Computed values

GaAlN<sub>2</sub> in #156 by MACE-MPA-0+D3(BJ) (machine-learned potential) => VRH shear modulus G 106.8 GPa, E<sub>Hill</sub> 267.2 GPa, elastic stiffness constant C<sub>11</sub> 335.9 GPa, elastic stiffness constant C<sub>12</sub> 125.1 GPa, elastic stiffness constant C<sub>13</sub> 78.48 GPa, elastic stiffness constant C<sub>33</sub> 371.1 GPa